Calculations on a Si dopant on a Zr site neighboring H at an interstitial site (Si_Zr–Hᵢ) in m-zirconia (charge 0, spin 1/2, about C1 symmetry, nucleus: Si with 3 O at 1.63 to 1.66 Å and 1 Zr at 2.87 Å, part of the defect and with the most spin) with hybrid DFT (HSE06) (remark: this charge is never the stable one; the isotropic part lacks core polarization) yield a smallest-magnitude principal value of the ²⁹Si hyperfine tensor of -1003 MHz, a ²⁹Si A-tensor principal component of second-largest magnitude of -1005 MHz and a largest-magnitude principal component of A(²⁹Si) of -1172 MHz.
Calculations on a single Sn adatom at a triangular-microfacet step edge (B step) on the (0001) face of Hf with transition-state theory on PBEsol (remark: the same calculation in r2SCAN+rVV10 missed its lab check on barriers; the prefactor is assumed, and may be tenfold off; only a scale, as the barrier is under 3 kT) yield a Γex per path for step descent at 400 °C of 1.5e+11 s⁻¹.
With r²SCAN+rVV10 on rev-vdW-DF2 geometries, we obtain for an ordered monolayer of the carboxylic acid C19H38O2 (R-COOH → RCOO* + H*, R = octadecyl, H* on a surface anion) on bare rutile SnO2(110) (4.66 molecules per nm², 2 per cell) (remark: this kind of calculation missed its lab check; sensitive to the slab's thickness; such changes were mostly too negative; not every molecule is bonded to the surface; protons moved, so the layer isn't quite the equation's product) a work function change upon coating (vacuum level shift, no band bending) of -2.16 eV.
Calculations on a P dopant on a Si site neighboring O at an interstitial site (P_Si–Oᵢ) in β-silicon nitride (charge 0, Cs symmetry, local vibrational mode: the 3rd highest of 3, mostly of atoms other than the defect's P and O, in a phonon gap) with DFT (r2SCAN) (remark: its lab check passed, but had no case like this) yield a harmonic vibrational wavenumber of 793 cm^-1.
Calculations on the reaction AlCH3(g) → AlCH3* (adsorption of a growth species) on hydrogen-covered AlN(0001̄) (three in four outer atoms covered by H, A = 1.00 nm²) with RPBE//r²SCAN+rVV10 (remark: not checked against measurements; includes a rearrangement of the surface) yield a ΔE_ads, negative for binding of -0.83 eV.
With LC-ωPBE-D3(BJ)/SMD//B3LYP-D4, we obtain for neutral aqueous hydrolysis of SiF₃–OSiH₃ (a cluster mimicking SiO₂) at the Si–O bond (in neat water with 2 additional explicit waters, associative route) (remark: this method missed its lab check; the change with temperature is unreliable) a base-10 logarithm of the per-bond Eyring rate (s⁻¹) in neat water at 80 °C of 6.0 and a base-10 logarithm of the per-bond Eyring rate (s⁻¹) in neat water at 160 °C of 5.7.
With TASK on r²SCAN geometries, we obtain for cubic ZnS (F-43m) doped with Cl on 6.25% of the S sites (1.6×10²¹ cm⁻³) (neutral dopants on a regular lattice, r2SCAN cell of the dopant-free crystal, SOC off) (remark: the same calculation in HSE06 missed its lab check; the sampled k-points may miss some valleys) an absorption-edge blueshift for the pristine host with as many added electrons and a uniform compensating background of 1.027 eV, an electron optical effective mass (undoped host, same electron concentration, jellium background) of 0.485 m0 and an unscreened plasma energy Ep of the undoped host with an equal conduction-electron density on a uniform positive background of 2.13 eV.
With HSE06 on r²SCAN geometries, we obtain for H_i at the core of the undissociated screw dislocation in ZnTe (zinc telluride) (#216) (1/2⟨110⟩ Burgers vector, ⟨110⟩ line direction, most stable core configuration found, defect spacing 17.3 Å along the line) (remark: the same calculation in r2SCAN missed its lab check in Si) an Eb to the dislocation (Eb > 0 attractive), EF − E_VBM = 0.13 eV of 0.92 eV and an Eb to the dislocation (Eb > 0 attractive), EF − E_VBM = 1.84 eV of 1.50 eV.
Calculations on an O atom (bonded to 3 In and 1 Ga; 2.53 Å from the defect) at interstitial H (charge +1; as a hydroxyl; nearest metals In at 2.3 Å, In at 2.6 Å, In at 2.7 Å, In at 2.7 Å and Ga at 3.0 Å) in amorphous In-Ga oxide (In:Ga = 2:1) with DFT (r2SCAN) (remark: such values missed their lab check; a learned potential made the glass) yield a ¹⁷O quadrupolar coupling constant C_Q of -2.14 MHz and an electric field gradient asymmetry parameter of 0.88.
With hybrid DFT (HSE06), we obtain for Sn on Zn's site near the interface of amorphous Al2O3 on amorphous InGaZn4O7 (1.4 Å into the amorphous InGaZn4O7 from interface 2, at a site bonded to 4 O) (remark: one site in one model; includes a wider rearrangement of the stack; not converged with the cell's size; this method missed its lab check) a disproportionation energy U_eff for 2 D^q → D^(q+1) + D^(q−1), q = +1 of -0.93 eV.
With HSE06 on r²SCAN geometries, we obtain for an O atom (bonded to 2 In and 1 Ga; 3.88 Å from the defect) at interstitial H (charge +1; as a hydroxyl; nearest metals In at 2.5 Å, Ga at 2.7 Å, In at 2.7 Å, In at 2.8 Å and Ga at 2.9 Å) in In-Ga-O in the amorphous phase (In:Ga at. ratio 1:1) (remark: such values missed their lab check; a learned potential made the glass) a ¹⁷O quadrupolar coupling constant C_Q of 4.60 MHz.
With r²SCAN+rVV10, we obtain for one Na atom on free-standing monolayer 1H-MoSe2 with a vacancy of one Mo and all its six Se neighbours (remark: this method missed its lab check; the empty opening is metastable) a binding energy at the most stable site, relative to the free atom (positive = bound) of 3.04 eV, a saddle-point energy for passing through, measured from the free-atom limit of -2.68 eV, a relative energy of the deepest site (zero: Na atom in its bulk) of -1.91 eV, an energy of the penetration transition state referenced to bulk Na of -1.55 eV, an energy change from an adatom on the pristine sheet to the most stable site of -1.86 eV and a transition-state energy for passing through the sheet, relative to an adatom on the pristine sheet of -1.49 eV.